Q: What does LAK on r2SCAN geometries give for an H atom (neighbours Ga at 1.64 Å (which has 3 O), Ga at 1.83 Å (4 O); nearest O at 2.60 and 2.64 Å) at an O vacancy holding one H (charge 0; as H on metal; the missing O was bonded to 1 In and 2 Ga; nearest metals Ga at 1.9 Å, Ga at 1.9 Å, Zn at 3.0 Å, Ga at 3.1 Å and Ga at 3.2 Å) in amorphous multicomponent oxide with In, Ga and Zn cations in a mole ratio of 1:2:1 (remark: a learned potential made the glass; this form is never the stable one in HSE06)?
A: The net s spin on the atom (in its PAW sphere) is 0.002 electrons.

Task: estimate the ωB97X-D3(BJ) result for gaseous SnH2(vinyl) (name: dihydrido(vinyl)tin).
Answer: Hirshfeld charge on the Sn atom 0.31 e, Hirshfeld charge on each lone H on the central Sn -0.09 e, Hirshfeld charge on the vinyl ligand -0.13 e, Hirshfeld spin population on the Sn atom 0.77, Hirshfeld spin population on each lone H on the central Sn 0.06 and Hirshfeld spin population on the vinyl ligand 0.12

Q: What does LC-ωPBE-D3(BJ)/SMD//B3LYP-D4 give for H$_3$O⁺-mediated Si–C bond hydrolysis in Si(OSiH$_3$)(OH)$_2$–CH$_3$ (low-k SiCOH cluster model) in aqueous solution (adduct-free direct alternative to the lowest reaction path identified, at 1 M etchant with 3 more explicit waters) (remark: this method missed its lab check; probably too high, as the hydronium must stay beside the bond)?
A: The Gibbs energy barrier at 25 °C (largest rise from the reactants or any minimum reached first) is 188.6 kJ/mol.

Q: What does LAK on r2SCAN geometries give for an O atom (bonded to 2 In and 2 Zn; 3.24 Å from the defect) at an O vacancy (charge +2; the missing O was bonded to 2 In and 2 Zn; nearest metals Zn at 2.5 Å, Zn at 2.5 Å, In at 2.5 Å, In at 3.0 Å and Zn at 3.1 Å) in amorphous multicomponent oxide with In, Ga and Zn cations in a mole ratio of 2:1:3 (remark: such values missed their lab check; a learned potential made the glass)?
A: The quadrupole coupling C_Q of ¹⁷O is -2.19 MHz.

Task: estimate the r2SCAN-D4/SMD//B3LYP-D4 result for the aqueous cleavage of the Si-O bond of Si(OH)3-OGa(OH)2(H2O) (a cluster model of a silicate of Ga) by water (helped by H3PO4) (3 further explicit waters, etchant at 1 mol/L, associative path) (remark: this method missed its lab check; the change with temperature is unreliable; the metal has fewer neighbors than in many solids, so may react far more easily than its film; the metal may hold too few waters; forms with a further bridge, which can be much lower, were left out).
Answer: log10 of the Eyring rate per bond in s⁻¹ (80 °C, 1 mol/L of etchant) 1.4 and log10 of the Eyring rate per bond in s⁻¹ (160 °C, 1 mol/L of etchant) 3.5

Q: What does rev-vdW-DF2 give for an ordered monolayer of the alkyne C10H18 (R-C≡CH → RCC* + ½ H2, R = octyl) on bare Au(111) substrate (remark: this kind of calculation missed its lab check; without the herringbone reconstruction)?
A: The packing density with the lowest energy per molecule (out of 3.92, 4.58 and 5.49) is 4.58 molecules/nm².

Q: What does PBEsol give for wurtzite ZnO co-doped with Li (16.7% of cation sites) and Y (16.7% of cation sites) (unstressed single-domain crystal, disorder represented by a single Zn$_{32}$Li$_8$Y$_8$O$_{48}$ quasirandom cell) (remark: not checked against measurements)?
A: The elastic constant C11 is 146 GPa, the elastic constant C12 is 97 GPa, the elastic constant C13 is 83 GPa, the elastic constant C33 is 149 GPa and the elastic constant C44 is 36 GPa.

Q: What does r2SCAN-D4/SMD//B3LYP-D4 with no outer waters give for the aqueous conversion of [TiF(OH)3(H2O)2] (distorted octahedral, singlet) to [TiF(OH)3(H2O)] (trigonal bipyramidal, singlet) (balanced by liquid water) (remark: not checked against measurements)?
A: The standard Gibbs energy change at 25 °C is -3.2 kJ/mol.

Task: estimate the rev-vdW-DF2 result for SiIOC(CH$_3$)(CHC(CH$_3$)(O)) adsorbed on the silicon-terminated (011) surface of PtSi (indexed with b < a < c) (remark: this method missed its lab check).
Answer: formation energy (against CH4(g), H2O(g), SiH4(g), HI(g) and H2(g)) 1.44 eV

Q: What does HSE06 ΔSCF give for a Si atom (bonded to 4 O at 1.60 to 1.65 Å; 2.3 Å from the defect's centre; 0.3 Å into the amorphous InGaZnO4 from the interface) at interstitial H (charge +1; 1.8 Å into the amorphous SiO2 from the interface) in a stack of a-SiO$_2$ on a-InGaZnO$_4$ (remark: atoms' shifts narrowly missed their lab check; one small model of the interface; includes a wider rearrangement of the stack; the frozen core made Si's shifts 12% too large in test molecules)?
A: The core-level Si 2p binding-energy shift (relative to the same atom without the defect) is 1.31 eV.

Q: What does ωB97M-V//ωB97X-D3(BJ) give for gaseous Cu(C2H4) (name: (ethylene)copper)?
A: The change in the cation's energy on relaxing from the neutral's geometry is -0.42 eV and the change in the anion's energy on relaxing from the neutral's geometry (the anion is in loosely held pieces) is -0.60 eV.

Q: What does DD-r2SCAN give for a lithium interstitial defect in m-HfO$_2$ (total magnetization (μB): 0 for q = +1, 1 for q = 0) (remark: one charge is never the lowest (negative U))?
A: The mass-weighted displacement ΔQ between the charge states (+1/0) is 2.44 amu^½ Å and the largest displacement of an atom between the charge states (+1/0) is 0.20 Å.

Q: What does LAK + Boltzmann transport with a constant relaxation time give for hexagonal BaPtSb (P$\bar{6}$m2) (r2SCAN-relaxed structure) (remark: the same calculation in r2SCAN missed its lab check on Hall coefficients for a constant mean free path; without dispersion, so weakly bound layers or chains may lie too far apart; so anisotropic that a polycrystal's value can lie far from the mean)?
A: The ordinary weak-field Hall coefficient at 295 K (negative if electron-like) (field along a) is 3.51 ×10⁻¹⁰ m³/C, the ordinary weak-field Hall coefficient at 295 K (negative if electron-like) (field along c) is 6.93 ×10⁻¹⁰ m³/C and the ordinary weak-field Hall coefficient at 295 K (negative if electron-like) (averaged over directions) is 4.65 ×10⁻¹⁰ m³/C.

Task: estimate the r2SCAN+rVV10 result for antipolar orthorhombic (Pbca) ZrO2 with Mg on 3.12% of the cation sites and compensating vacancies on 1.56% of the O sites (clamped to the polar phase's (111) plane at +2% biaxial strain, in its own lowest orientation, one quasi-random Zr31MgO63 cell).
Answer: effective coordination number of Mg 5.8, mean bond length of Mg 2.156 Å, effective coordination number of Zr 6.7, mean bond length of Zr 2.160 Å, effective coordination number of O 3.4 and mean bond length of O 2.159 Å

Task: estimate the CCSD(T)//ωB97X-D3(BJ) result for non-resonant production of the In⁺/H⁻ ion pair by electron impact on gaseous InH (remark: not checked against measurements).
Answer: thermochemical threshold energy at 0 K 7.49 eV

Q: What does DD-PBE0 give for interstitial H in amorphous In-Ga-Zn oxide (In:Ga:Zn = 2:1:2) (remark: a learned potential made the glass; not checked against measurements; in r2SCAN it would probably ionise first at some sites)?
A: The standard deviation over sites of the lowest single-hop barrier (charge -1, H moves among the metals) is 0.30 eV.

Q: What does HSE06 on r2SCAN+rVV10 geometries give for polar orthorhombic (Pca21) ZrO2 with Ti on 12.5% of the cation sites (stress-free, one quasi-random Zr28Ti4O64 cell, lowest unconstrained path found for polarization reversal in 32 formula units) (remark: not checked against measurements)?
A: The switching barrier is 7.0 meV per formula unit.

Task: estimate the transition-state theory on r2SCAN+rVV10 result for Ge2H6 adsorbed on amorphous Si$_2$N$_2$O slab bearing NH$_2$ (1.7 nm⁻²), OH (3.4 nm⁻²) and NH (3.4 nm⁻²) (1.18 nm² supercell, gas pressure 10 Pa) (remark: not checked against measurements; one patch of a glass that a learned potential made; the slab has a lower form).
Answer: log10 of the equilibrium fractional coverage by the intact molecule, ignoring reactions (250 °C) -8.2

Task: estimate the ωB97X-D3(BJ) result for the transition state of the gas-phase oxygen transfer CuCl + N2O → CuOCl + N2 (singlet path) (remark: spin-contaminated).
Answer: N-O distance (breaking bond) 1.64 Å, N-O Mayer bond order (breaking bond) 0.45, Cu-O distance (forming bond) 1.81 Å and Cu-O Mayer bond order (forming bond) 0.88

Q: What does rev-vdW-DF2 give for CO adsorbed on Mo/N-terminated β-Mo2N(001)?
A: The shortest bond from adsorbate C to surface Mo is 2.18 Å, the shortest bond from adsorbate O to surface Mo is 2.35 Å and the C-O bond length within the adsorbate is 1.28 Å.

Task: estimate the LAK on r2SCAN geometries result for an O atom (bonded to 1 In, 1 Ga and 1 Zn; 2.85 Å from the defect) at interstitial H (charge -1; as a hydroxyl; nearest metals Zn at 2.3 Å, In at 2.5 Å, Ga at 2.6 Å, In at 2.8 Å and In at 3.4 Å) in amorphous multicomponent oxide with In, Ga and Zn cations in a mole ratio of 3:2:1 (remark: such values missed their lab check; a learned potential made the glass; it may ionize in a larger cell; metals trap two of the electrons, and in HSE06 such forms are almost never as stable as charge +1).
Answer: quadrupole coupling C_Q of ¹⁷O 3.88 MHz

Q: What does LDA give for wurtzite GaN co-doped with Mg (16.7% of cation sites) and Ti (16.7% of cation sites) ((0001) film, equibiaxial strain 0%, one SQS realization, cell contents Ga$_{32}$Mg$_8$Ti$_8$N$_{48}$) (remark: not checked against measurements)?
A: The lattice constant a is 3.203 Å and the lattice constant c is 5.137 Å.

Q: What does rev-vdW-DF2 give for Ge in place of one Al atom 4.3 Å below the Al/Rh-terminated RhAl(110) surface?
A: The height of Ge above the clean surface's top atoms is -4.30 Å, the displacement of Ge from the lattice site is 0.01 Å, the distance from Ge to the nearest Rh is 2.51 Å, the distance from Ge to the nearest Al is 3.02 Å, the Bader charge of Ge is 0.42 e and the largest displacement of a host atom is 0.05 Å.

Q: What does optB88-vdW//rev-vdW-DF2 give for CH$_3$CH(CH$_3$)CH$_3$/t-WSi$_2$(112) (Si-terminated) (remark: the same calculation in rev-vdW-DF2 missed its lab check on binding energies)?
A: The harmonic free energy of adsorption at 10 Pa (200 °C) is 0.61 eV, the harmonic free energy of adsorption at 10 Pa (300 °C) is 0.83 eV and the harmonic free energy of adsorption at 10 Pa (400 °C) is 1.04 eV.